{"formula": "BaCaAu5Si2", "sg": "P4/mmm", "xc": "r2SCAN", "average Bader charge of Ba [e]": 1.43, "average Bader charge of Ca [e]": 1.46, "average Bader charge of Au [e]": -0.97, "average Bader charge of Si [e]": 0.97}
{"formula": "Zr3FeIr2", "sg": "Cmmm", "xc": "r2SCAN", "average Bader charge of Zr [e]": 1.56, "average Bader charge of Fe [e]": -0.94, "average Bader charge of Ir [e]": -1.88}
{"formula": "AgFe2I6Cl2", "sg": "P-3", "xc": "r2SCAN+U+rVV10", "average Bader charge of Ag [e]": 0.45, "average Bader charge of Fe [e]": 1.26, "average Bader charge of I [e]": -0.31, "average Bader charge of Cl [e]": -0.55}
{"formula": "Mn2TiSb", "sg": "Fm-3m", "xc": "r2SCAN", "average Bader charge of Mn [e]": 0.02, "average Bader charge of Ti [e]": 0.95, "average Bader charge of Sb [e]": -1.00}
{"formula": "Ti2CoIr2AgAl2", "sg": "P-4m2", "xc": "r2SCAN", "average Bader charge of Ti [e]": 1.50, "average Bader charge of Co [e]": -0.57, "average Bader charge of Ir [e]": -2.71, "average Bader charge of Ag [e]": -0.74, "average Bader charge of Al [e]": 1.86}
{"formula": "Na6NiI8", "sg": "Fm-3m", "xc": "r2SCAN+U+rVV10", "average Bader charge of Na [e]": 0.86, "average Bader charge of Ni [e]": 0.85, "average Bader charge of I [e]": -0.75}
{"formula": "Yb2Ni12P7", "sg": "P-6", "xc": "r2SCAN", "average Bader charge of Yb [e]": 1.46, "average Bader charge of Ni [e]": 0.12, "average Bader charge of P [e]": -0.62}
{"formula": "NiCm6Si2S14", "sg": "P3", "xc": "r2SCAN", "average Bader charge of Ni [e]": 0.83, "average Bader charge of Cm [e]": 1.89, "average Bader charge of Si [e]": 2.72, "average Bader charge of S [e]": -1.26}